Formula, Case, Theory, Remark, "Valence band offset (this phase's VBM minus the wurtzite film's, aligned on the anions) [eV]", "Energy of the lowest unoccupied state measured from the wurtzite film's, with the anions as the common reference [eV]"
layered hexagonal (held flat) AlN with Mg on 8.33% of the cation sites and Ti on 8.33% of the cation sites, "clamped to the wurtzite phase's (0001) plane at +2% biaxial strain, one quasi-random Al40Mg4Ti4N48 cell", HSE06 on r2SCAN+rVV10 geometries, not checked against measurements, 0.91, 0.07
planar-constrained hexagonal h-AlN with 16.7% of the cations replaced by Zn and 16.7% by Si, "in-plane cell vectors of the wurtzite phase's (0001) plane scaled by -1% biaxial strain, one special quasi-random Al32Zn8Si8N48 cell", HSE06 on r2SCAN+rVV10 geometries, not checked against measurements, 0.29, 0.06
planar-constrained hexagonal h-AlN with 8.33% of the cations replaced by Zn and 8.33% by Zr, "in-plane cell vectors of the wurtzite phase's (0001) plane scaled by +3% biaxial strain, one special quasi-random Al40Zn4Zr4N48 cell", HSE06 on r2SCAN+rVV10 geometries, not checked against measurements, 0.63, 0.20
"GaN:Gd (33.3 cat%), layered hexagonal structure with the layers fixed flat", "in-plane cell vectors of the wurtzite phase's (0001) plane scaled by +2% biaxial strain, one special quasi-random Ga32Gd16N48 cell", HSE06 on r2SCAN+rVV10 geometries, not checked against measurements; 4f levels left out, 0.49, 0.09